DFT results

- HfPt2S2Se4 [Cm]: M06-SX calculated band gap 1.56 eV